First-principles data

crystal	space group	theory	result
VFe8S8	No. 225	r2SCAN	volume 17.2 Å³/atom
CdNa4OF4	No. 123	G0W0 from HSE06	least direct gap by G0W0 from HSE06 5.07 eV; excess of the least direct gap over the band gap by G0W0 from HSE06 2.04 eV
CdRu3W3	No. 57	r2SCAN	formation energy 0.04 eV/atom
Tc3Li6N6HF2	No. 193	r2SCAN	bulk modulus 148 GPa